GeH<sub>4</sub> (C2/c, #15), at 2 GPa; DFT (LDA); direction-averaged hole mass m<sub>h</sub> (harmonic mean) 0.512 m_0
Sc<sub>3</sub>GaAl<sub>4</sub>N<sub>8</sub> (Cm, #8), +2% biaxial strain in the (010) plane; hybrid DFT (HSE06); longest Ga–neighbour distance in the first coordination sphere 2.054 Å; (010) out-of-plane strain -1.414 %